{"formula": "In3PAsSb", "sg": "Cm", "case": "(010) surface, 8.7 Å film", "xc": "LDA", "ionization energy [eV]": 5.0}